formula	symmetry	method	arithmetic mean of the Voigt and Reuss shear moduli [GPa]	Hill-averaged Young's modulus [GPa]	elastic constant C11 [GPa]	elastic constant C12 [GPa]	elastic constant C13 [GPa]	elastic constant C33 [GPa]
Al2SrGe2O8	No. 147	PET-OMat-S (machine-learned potential)	34.78	91.23	148.5	70.55	45.54	117.9